Te<sub>Sn</sub><sup>0</sup> in SrSn<sub>2</sub>Te<sub>3</sub> (No. 164) (24-atom cell, μ<sub>i</sub> = μ<sub>i</sub>(pure element)) was studied in MACE-MPA-0 (machine-learned potential), where its energy of formation equals 1.3 eV.